Simulation summary

NaAl(PO4)F [C2/c], electrons; HSE06 with spin–orbit coupling; thermoelectric power at 900 K and a carrier density of 1e+18 cm⁻³: -540 μV K⁻¹; thermoelectric power at 900 K and a carrier density of 1e+19 cm⁻³: -344 μV K⁻¹; thermoelectric power at 900 K and a carrier density of 1e+20 cm⁻³: -160 μV K⁻¹
tetragonal AgCu2SbS4 [I-42m], holes; r²SCAN with spin–orbit coupling (remark: The undoped crystal's own electrons and holes change the coefficient by 10 μV/K or more up to 10¹⁹ per cm³ at 300 K, up to 10²⁰ at 600 K and up to 10²⁰ at 900 K, and the second set's often at heavier doping and lower temperature too. Those values, of which some even have their sign reversed, hang on the gap, and on giving electrons and holes the same relaxation time. r2SCAN usually makes a gap too narrow. HSE06 gives these bands a gap of 0.72 eV); thermoelectric power at 900 K and a carrier density of 1e+18 cm⁻³: -4 μV K⁻¹; thermoelectric power at 900 K and a carrier density of 1e+19 cm⁻³: 18 μV K⁻¹; thermoelectric power at 900 K and a carrier density of 1e+20 cm⁻³: 185 μV K⁻¹; thermoelectric power at 900 K and a carrier density of 1e+21 cm⁻³: 163 μV K⁻¹
rhombohedral Sr4SnO6 [R-3c], electron transport; HSE06 with spin–orbit coupling; thermoelectric power at 900 K and a carrier density of 1e+18 cm⁻³: -505 μV K⁻¹; thermoelectric power at 900 K and a carrier density of 1e+19 cm⁻³: -309 μV K⁻¹; thermoelectric power at 900 K and a carrier density of 1e+20 cm⁻³: -133 μV K⁻¹
cubic Cs2RbBiF6 [Fm-3m], electron transport; r²SCAN with spin–orbit coupling (remark: The electrons are so heavy that they may hop rather than move in bands, which the calculation assumes); thermoelectric power at 900 K and a carrier density of 1e+18 cm⁻³: -792 μV K⁻¹; thermoelectric power at 900 K and a carrier density of 1e+19 cm⁻³: -593 μV K⁻¹; thermoelectric power at 900 K and a carrier density of 1e+20 cm⁻³: -394 μV K⁻¹; thermoelectric power at 900 K and a carrier density of 1e+21 cm⁻³: -186 μV K⁻¹